{"formula": "InS", "case": "sheet, two layers, turned 180°, S over In", "xc": "r2SCAN+rVV10", "ionization potential (IP) [eV]": 6.40}
{"formula": "BP", "case": "sheet, two layers, parallel, B over a hollow", "xc": "rev-vdW-DF2", "remark": "doubtful", "ionization potential (IP) [eV]": 5.21}
{"formula": "MoS2", "case": "sheet", "xc": "HSE06", "ionization potential (IP) [eV]": 6.42}
{"formula": "NiBr2", "case": "sheet, two layers, parallel, Br over a deeper Br", "xc": "PBE+D3(BJ)", "ionization potential (IP) [eV]": 5.91}
{"formula": "BiSbSe2Te", "case": "atomically thin sheet", "xc": "r2SCAN+rVV10", "ionization potential (IP) [eV]": 5.82}
{"formula": "InGaTe2", "case": "sheet, two layers, parallel, Te over Te", "xc": "PBEsol+D3", "remark": "doubtful", "ionization potential (IP) [eV]": 5.17}
{"formula": "Bi2S3", "case": "atomically thin sheet, bilayer, 0° twist, S over deeper-lying S", "xc": "rev-vdW-DF2", "ionization potential (IP) [eV]": 6.27}
{"formula": "WSSe", "case": "atomically thin sheet", "xc": "PBE", "remark": "doubtful", "ionization potential (IP) [eV]": 5.74}